Computed values

r2SCAN gives Zr2NiRuSi2 [Pmc2_1] a shear modulus of 98 GPa and a Young's modulus of 249 GPa.

As measured, TiO2 (TiO2 type) has a formation enthalpy of -945 kJ/mol. r2SCAN gives TiO2 [Pc] an energy of formation of -3.25 eV/atom.

r2SCAN gives TaRu3 [Pm-3m] a mean energy of a set of vacancies of 2.86 eV.

r2SCAN predicts that a (001) slab of La3CoGa2 [P4/mmm] has a work function of 3.52 eV.

r2SCAN gives Li2ScO2F [P-3m1] a volume of 9.6 Å³/atom.

Experimentally, CaO (Fm-3m) has a band gap of 6.9 eV (direct, optical). HSE06 gives CaO [P6_3/mmc] a calculated band gap of 5.44 eV.

r²SCAN+rVV10 gives Na3SbO [Cmc2_1] a density of 2.92 g/cm³ and a cohesive energy of 2.85 eV/atom.

r2SCAN gives the (0001) surface of CuZr8N8S5 [P3m1] an adsorption energy of H by r2SCAN of -1.26 eV.